## TiSiO4 in P63mc, -0.5% biaxial strain in the (0001) plane
MACE-MPA-0+D3(BJ) (machine-learned potential) results
total energy per atom referenced to zero strain: 0.473 meV/atom
avg. in-plane stress (+ = tension): -0.727 GPa